orthorhombic Cs$_{2}$Ni$_{3}$P$_{2}$I$_{2}$ (Fmm2) was studied in MACE-MPA-0 (machine-learned potential) (remark: doubtful: it relaxed to a cell whose proportions differ from the given one's by over 8%), where its heat of formation equals -0.51 eV/atom.
Within PET-OMat-S (machine-learned potential), B20 MnGe is found to have a heat of formation of -0.15 eV/atom.
Within PBE, CSi5 (C2/m) is found to have a heat of formation of 0.41 eV/atom.
Within PBEsol, orthorhombic ScTaGaAl (Pmm2) is found to have a heat of formation of -0.34 eV/atom.
Within RPBE, tetragonal SrPbTi$_{2}$O$_{6}$ (I$\bar{4}$2m) (remark: doubtful) is found to have a heat of formation of -2.67 eV/atom.
tetragonal CsSeO$_{4}$ (I4$_{1}$/amd) was studied in r2SCAN, where its heat of formation equals -0.88 eV/atom.
Within PBEsol, CoNi2Si6 (Immm) is found to have a heat of formation of -0.53 eV/atom.
Within PBEsol, monoclinic RuIr$_{3}$O$_{8}$ (C2/m) (remark: doubtful: it includes the strain energy of another functional's geometry) is found to have a heat of formation of -0.95 eV/atom.